First-principles data

Crystal  Space group  Theory  Result  experiment
tetragonal Ca$_{2}$TeSe  P4/mmm  GGA-PBEsol  density 4.186 g/cm³; mean distance to the nearest neighbour 3.052 Å; mean distance from Se to its 6 nearest neighbours 3.052 Å; mean distance from Te to its 6 nearest neighbours 3.052 Å  -
hexagonal BaSrTi$_{2}$Te$_{6}$  P$\bar{6}$m2  GGA-PBE  density 5.664 g/cm³; mean distance to the nearest neighbour 2.986 Å; lattice constant a 7.639 Å; lattice constant c 6.301 Å; mean distance from Ba to its 12 nearest neighbours 3.810 Å; mean distance from Sr to its 12 nearest neighbours 3.805 Å  -
rhombohedral YLuScAlO$_{6}$  R3  GGA-PBEsol  density 6.094 g/cm³; mean distance to the nearest neighbour 2.009 Å; lattice constant a 5.402 Å; lattice constant c 13.96 Å; mean distance from Sc to its 6 nearest neighbours 2.152 Å; mean distance from Al to its 6 nearest neighbours 1.958 Å  -
orthorhombic In$_{5}$P$_{2}$As$_{3}$  Imm2  GGA-PBEsol  density 5.280 g/cm³; mean distance to the nearest neighbour 2.576 Å; lattice constant a 4.249 Å; lattice constant b 21.23 Å; lattice constant c 6.002 Å; mean distance from In to its 4 nearest neighbours 2.601 Å  -
Ca6SnGeO2  P4/mmm  GGA-PBEsol  density 3.657 g/cm³; mean distance to the nearest neighbour 2.554 Å; lattice constant a 6.682 Å; lattice constant c 4.717 Å; mean distance from Ca to its 2 nearest neighbours 2.361 Å  -
Fe3Ni  Fm-3m  GGA-PBEsol  density 8.460 g/cm³; mean distance to the nearest neighbour 2.434 Å; lattice constant a 5.621 Å; mean distance from Fe to its 8 nearest neighbours 2.434 Å; mean distance from Ni to its 8 nearest neighbours 2.434 Å  -
monoclinic SnGeSi$_{4}$O$_{12}$  C2  GGA-PBE  density 3.830 g/cm³; mean distance to the nearest neighbour 1.666 Å; lattice constant a 9.689 Å; lattice constant b 8.788 Å; lattice constant c 5.374 Å; β of the conventional cell 110.0 °  -
BaSrHf6O12  R3m  GGA-PBE  density 9.194 g/cm³; mean distance to the nearest neighbour 2.162 Å; lattice constant a 12.15 Å; lattice constant c 6.309 Å; mean distance from Ba to its 6 nearest neighbours 2.695 Å; mean distance from Sr to its 6 nearest neighbours 2.611 Å  -
trigonal In$_{8}$As$_{3}$PSb$_{4}$  P3m1  GGA-PBEsol  density 5.562 g/cm³; mean distance to the nearest neighbour 2.662 Å; lattice constant a 8.859 Å; lattice constant c 7.297 Å; mean distance from As to its 4 nearest neighbours 2.681 Å; mean distance from P to its 4 nearest neighbours 2.606 Å  -
monoclinic Zn$_{2}$Cd$_{6}$S$_{3}$Se$_{5}$  Cm  GGA-PBE  density 5.014 g/cm³; mean distance to the nearest neighbour 2.538 Å; lattice constant a 28.70 Å; lattice constant b 4.227 Å; lattice constant c 7.320 Å; β of the conventional cell 104.8 °  -
orthorhombic WHf$_{3}$Se$_{8}$  Pmm2  PBE+D3(BJ)  density 8.169 g/cm³; mean distance to the nearest neighbour 2.628 Å; lattice constant a 3.526 Å; lattice constant b 12.61 Å; lattice constant c 6.180 Å; mean distance from Hf to its 6 nearest neighbours 2.669 Å  -
cubic MnTe$_{2}$  Pa$\bar{3}$  GGA-PBE  density 7.006 g/cm³  density = 6.15 g/cm³ (from lattice constant)
orthorhombic Ca$_{8}$Bi$_{3}$SbO$_{2}$  Amm2  r²SCAN  density 4.952 g/cm³; mean distance to the nearest neighbour 2.712 Å; lattice constant a 6.687 Å; lattice constant b 6.687 Å; lattice constant c 16.51 Å; mean distance from Sb to its 9 nearest neighbours 3.301 Å  -
tetragonal HfTi$_{3}$O$_{8}$  P$\bar{4}$m2  GGA-PBE  density 5.970 g/cm³; mean distance to the nearest neighbour 1.940 Å; lattice constant a 3.449 Å; mean distance from Ti to its 4 nearest neighbours 1.925 Å  -
trigonal Cs$_{2}$RbSn$_{3}$Br$_{9}$  P$\bar{3}$m1  GGA-PBE  density 3.877 g/cm³; mean distance to the nearest neighbour 3.181 Å; lattice constant a 8.324 Å; lattice constant c 10.18 Å; mean distance from Cs to its 12 nearest neighbours 4.166 Å; mean distance from Rb to its 12 nearest neighbours 4.149 Å  -
CaAg  P4/mmm  GGA-PBE  density 4.762 g/cm³; mean distance to the nearest neighbour 3.224 Å; mean distance from Ca to its 12 nearest neighbours 3.389 Å; mean distance from Ag to its 12 nearest neighbours 3.389 Å  -
monoclinic In$_{3}$Ga$_{2}$AlN$_{6}$  Cm  r²SCAN  density 6.261 g/cm³; mean distance to the nearest neighbour 1.977 Å; lattice constant a 5.816 Å; lattice constant b 10.05 Å; lattice constant c 5.397 Å; β of the conventional cell 90.05 °  -
tetragonal Na$_{4}$Zn$_{3}$HgAs$_{4}$  I$\bar{4}$2m  r²SCAN  density 5.178 g/cm³; mean distance to the nearest neighbour 2.738 Å; lattice constant a 5.961 Å; lattice constant c 14.23 Å; mean distance from Zn to its 4 nearest neighbours 2.610 Å; mean distance from Hg to its 4 nearest neighbours 2.743 Å  -
monoclinic Ta$_{2}$NbVO$_{10}$  Pm  GGA-PBEsol  density 5.987 g/cm³; mean distance to the nearest neighbour 1.869 Å; lattice constant a 6.656 Å; lattice constant b 3.745 Å; lattice constant c 7.616 Å; β of the conventional cell 103.5 °  -
orthorhombic Co$_{2}$NiPt$_{2}$CuAl$_{6}$  Pmm2  GGA-PBEsol  density 8.634 g/cm³; mean distance to the nearest neighbour 2.496 Å; lattice constant a 2.985 Å; lattice constant b 4.129 Å; lattice constant c 12.36 Å; mean distance from Ni to its 8 nearest neighbours 2.533 Å  -
monoclinic Hf$_{2}$O$_{2}$STe  P2$_{1}$  LDA  density 9.500 g/cm³; mean distance to the nearest neighbour 2.261 Å; lattice constant a 5.760 Å; lattice constant b 5.748 Å; lattice constant c 5.795 Å; β of the conventional cell 91.76 °  -
Ni3PdGeSi3  Pm  GGA-PBEsol  density 7.102 g/cm³; mean distance to the nearest neighbour 2.313 Å; lattice constant a 5.305 Å; lattice constant b 3.375 Å; lattice constant c 5.738 Å; β of the conventional cell 90.05 °  -
tetragonal Pb$_{4}$HfTiSn$_{2}$O$_{12}$  I4mm  GGA-PBEsol  density 9.174 g/cm³; mean distance to the nearest neighbour 2.096 Å; lattice constant a 5.720 Å; lattice constant c 16.43 Å; mean distance from Ti to its 6 nearest neighbours 1.984 Å; mean distance from Hf to its 6 nearest neighbours 2.071 Å  -
trigonal AlIn$_{3}$N$_{2}$As$_{2}$  P3m1  GGA-PBE  density 5.531 g/cm³; mean distance to the nearest neighbour 2.290 Å; lattice constant a 3.795 Å; lattice constant c 13.22 Å; mean distance from Al to its nearest neighbour 2.227 Å; mean distance from In to its nearest neighbour 2.219 Å  -
monoclinic Ge$_{2}$BiSbTe$_{2}$Se$_{3}$  Cm  GGA-PBEsol  density 6.457 g/cm³; mean distance to the nearest neighbour 2.698 Å; lattice constant a 13.00 Å; lattice constant b 5.846 Å; lattice constant c 9.149 Å; β of the conventional cell 134.2 °  -
monoclinic Hg$_{4}$TiGeSe$_{8}$  C2  r²SCAN  density 6.666 g/cm³; mean distance to the nearest neighbour 2.478 Å; lattice constant a 8.186 Å; lattice constant b 11.54 Å; lattice constant c 8.197 Å; β of the conventional cell 90.02 °  -
monoclinic BaSrSbVO$_{6}$  Pm  GGA-PBEsol  density 4.985 g/cm³; mean distance to the nearest neighbour 1.988 Å; lattice constant a 3.917 Å; lattice constant b 6.191 Å; lattice constant c 7.045 Å; β of the conventional cell 105.7 °  -
rhombohedral Sc$_{2}$AlGaO$_{6}$  R3  GGA-PBE  density 4.446 g/cm³; mean distance to the nearest neighbour 1.955 Å; lattice constant a 5.171 Å; lattice constant c 13.68 Å; mean distance from Al to its 6 nearest neighbours 1.953 Å; mean distance from Sc to its 6 nearest neighbours 2.136 Å  -
A15 Nb$_{3}$Ga  -  r²SCAN  density 8.414 g/cm³; mean distance to the nearest neighbour 2.657 Å; lattice constant a 5.162 Å; mean distance from Ga to its 12 nearest neighbours 2.886 Å  a = 5.17 Å (arc-melted, annealed)
rock-salt ZnO  Fm$\bar{3}$m  GGA-PBE  density 6.658 g/cm³; mean distance to the nearest neighbour 2.165 Å; mean distance from Zn to its 6 nearest neighbours 2.165 Å  density = 6.91 g/cm³ (rock salt)
tetragonal Na$_{2}$TaNbO$_{6}$  P4/m  GGA-PBE  density 5.653 g/cm³; mean distance to the nearest neighbour 2.101 Å; lattice constant a 5.538 Å; lattice constant c 3.983 Å; mean distance from Nb to its 6 nearest neighbours 1.990 Å; mean distance from Ta to its 6 nearest neighbours 1.995 Å  -
TiNbVTaO8  Pm  r²SCAN  density 6.146 g/cm³; mean distance to the nearest neighbour 1.930 Å; lattice constant a 4.690 Å; lattice constant b 3.043 Å; lattice constant c 9.478 Å; β of the conventional cell 90.64 °  -